compound & space group & functional & elastic modulus c$_{11}$ [GPa] & elastic modulus c$_{12}$ [GPa] & elastic modulus c$_{13}$ [GPa] & elastic modulus c$_{33}$ [GPa] & elastic modulus c$_{44}$ [GPa] & elastic modulus c$_{66}$ [GPa] \\
\hline
Sc4TiAl5 & P4/mmm & r²SCAN & 100 & 84.0 & 73.4 & 113 & 97.6 & 106 \\